First-principles data

Ni1 Zr3 (P4/mmm, #123) by r2SCAN meta-GGA -> ratio of absorption cross-section to particle volume for a small sphere suspended in water at wavelengths of 400 to 700 nm 15 μm²/μm³, ratio of absorption cross-section to particle volume for a small sphere suspended in water at wavelengths of 700 to 1350 nm 3.5 μm²/μm³